First-principles data

PBE+D3(BJ) gives HfS3SeZr (No. 156) (+1.2% biaxial strain parallel to (0001)) an a-axis length of 3.686 angstrom, a unit-cell parameter c of 11.59 angstrom, a theoretical density of 5.415 g cm⁻³, a mean NN distance of 2.576 angstrom, a shortest Se–X distance (X in the first shell) of 2.692 angstrom and a first-shell Se bond distance (max.) of 2.692 angstrom.